{"formula": "amorphous oxide of In and Ga in the atomic ratio 1:1", "case": "In atom (bonded to 5 O; 3.27 Å from the defect) at interstitial H (charge -1; as H on metal; nearest metals Ga at 1.7 Å, Ga at 2.0 Å, In at 3.1 Å, In at 3.1 Å and In at 3.3 Å)", "xc": "r2SCAN", "remark": "such values missed their lab check, which had only other elements; a learned potential made the glass; usually not the lowest form at this charge", "QCC C_Q for In-115 [MHz]": 128, "quadrupolar asymmetry parameter η_Q": 0.34}
{"formula": "surface-fluorinated monoclinic HfO2(001) bearing 7.6 bridging fluorine atoms per square nanometer", "case": "Cl atom (bonded to Zr, and to Hf of the surface; one of 2 alike) of intact adsorbed ZrCl4, coverage 0.95 per nm²", "xc": "r2SCAN ΔSCF on r2SCAN+rVV10 geometries", "remark": "its lab check passed, but had no case like this; one of several forms of this termination; the surface is metastable, as it has a lower form", "Cl 2p3/2 binding energy (referenced to the vacuum level of the adsorbate-free surface, calibrated to one measured line) [eV]": 204.68}
{"formula": "ZnInGaO4", "sg": "R3m", "case": "Sn on In's site, ordered model, charge +1, no free-carrier scattering, 1e20 defects/cm³", "xc": "HSE06 (partly with r2SCAN force constants) + T-matrix and Boltzmann transport", "remark": "the same calculation in r2SCAN missed its lab check on dopants that give free carriers; the defect's scattering is probably a little low; the real, disordered material conducts heat much less well", "lattice thermal conductivity along the c axis at 300 K [W/(m K)]": 17.4}
{"formula": "non-crystalline In–Ga–Zn oxide with [In]:[Ga]:[Zn] = 3:1:1", "case": "O atom (bonded to 4 In at 2.13 to 2.35 Å), defect-free, quenched sample 8", "xc": "r2SCAN", "remark": "such values missed their lab check; a learned potential made the glass", "nuclear quadrupole coupling constant C_Q of ¹⁷O [MHz]": 2.64, "quadrupolar asymmetry parameter η_Q": 0.17}
{"formula": "intact Si-O bond near the HfO2/Si interface on the (001) face", "case": "0.1 Å into the Si from interface 2, the lower (001) face of Si against HfO2, total charge 0, reaction: Si-O + H2 → Si-H + H-O", "xc": "HSE06 + transition-state theory with a kT/h prefactor", "remark": "one path at one site in one model; not checked against measurements", "log10 of the ZPE-corrected forward rate constant in s⁻¹ at 125 °C": -17.2, "log10 of the ZPE-corrected forward rate constant in s⁻¹ at 400 °C": -4.7}
{"formula": "Ni2Al3", "sg": "P-3m1", "case": "migration of the I interstitial, at rest I takes a site of Al and pushes that atom out", "xc": "r2SCAN", "remark": "not checked against measurements; the lowest interstitial has a host atom off its site, which may take a high barrier to reach; in the undisturbed crystal it would dissolve less, bind to vacancies much more strongly and perhaps move faster; reaching this path from the most stable site may cost more", "E_m (3D diffusion, without ZPE) [eV]": 1.55, "ZPE-corrected migration barrier for 3D diffusion [eV]": 1.54}
{"formula": "amorphous oxide of In and Ga in the atomic ratio 1:5", "case": "O atom (neighbours Ga at 1.81 Å (which has 4 O), Ga at 1.84 Å (4 O), Ga at 2.04 Å (3 O); 2.94 Å from the defect) at an O vacancy (charge 0; the missing O was bonded to 4 Ga; nearest metals Ga at 1.5 Å, Ga at 2.0 Å, Ga at 2.3 Å, Ga at 2.4 Å and Ga at 3.3 Å)", "xc": "LAK ΔSCF on r2SCAN geometries", "remark": "not checked against measurements; a learned potential made the glass", "O 1s chemical shift in binding energy, referenced to the average of all O sites in the defect-free film [eV]": 0.08}
{"formula": "MoS2", "case": "sulfur recoil atom, 2H polytype, bonded to 3 Mo, 150-atom cell at 0 K, at r2SCAN+rVV10's lattice, kicked along [-1 0.24 0.76 0.03], 38° from pointing at a bonded neighbour, on a line that passes 0.9 Å from the S atom 3.0 Å ahead, one trajectory after a recoil of 18.8 eV", "xc": "r2SCAN molecular dynamics", "final N_vac(Mo)": 0.00, "final N_vac(S)": 1, "number of displaced atoms remaining (interstitial, off-site or antisite)": 1, "like-atom replacement count": 0.00, "final displacement of the primary knock-on atom [Å]": 5.0}
{"formula": "a-SiO2 with a free-OH surface coverage of 1.4 groups/nm²", "case": "etch step (*O)3Si(OH) + HF(g) + NH3(g) → (*O)2SiF(OH) + *OH + NH3(g) (HF breaking the Si-O back bond, with NH3 as the proton's relay), at the Si that starts bonded to O at 1.62, O at 1.64, O at 1.64 and O at 1.66 Å, whose 1.66 Å bond breaks, 1.45 nm² cell", "xc": "RPBE//r2SCAN+rVV10", "remark": "r2SCAN+rVV10 missed its lab check on barriers; a higher saddle may lie on the way; one patch of a glass that a learned potential made; one site of one small amorphous model; the barrier may be largely the molecule's release from another site; the saddle may be that of another motion; the surface is metastable, as it has a lower form", "energy barrier from the adsorbed reactants to the transition state [eV]": 1.37, "E_TS (relative to separated reactants) [eV]": 0.22, "E(TS) − E(adsorbed products) [eV]": 2.25}
{"formula": "ordered Hf0.5Zr0.5O2", "sg": "Pc", "case": "S(O), on the O site with 2 Hf + 2 Zr neighbours at a mean 2.19 Å, net spin 0 μB at charge +4 and 1 μB at charge +3, in a metastable form at charge +3", "xc": "HSE06", "remark": "it has rearranged away from the named sites; one charge is never the lowest (negative U); the host also self-traps holes; such energies were too low in their lab check", "vertical emission energy for radiative hole capture at charge state +3 [eV]": 0.07, "Franck-Condon photoionization energy for hole release from charge +4 [eV]": 4.92}
{"formula": "Si3N4/Si(111) stack", "case": "N atom (bonded to 1 H at 1.02 Å and 2 Si at 1.67 to 1.83 Å; 2.8 Å from the defect's centre; 1.1 Å into the amorphous Si3N4 from the interface) at an N vacancy (charge +1; 2.2 Å into the amorphous Si3N4 from the interface) in a stack", "xc": "HSE06", "remark": "one small model of the interface", "q_IAO(N) in the ground state [e]": -0.96}
{"formula": "clean RuAl(110) surface", "case": "ordered monolayer of the carboxylic acid C11H5F17O2 (R-COOH → RCOO* + ½ H2, R = 1H,1H,2H,2H-perfluorodecyl), 3.19 molecules per nm², 2 per cell", "xc": "rev-vdW-DF2", "remark": "this kind of calculation missed its lab check; r2SCAN+rVV10's magnetism here may be an artefact; such changes were mostly too negative", "work function change upon coating [eV]": 0.89}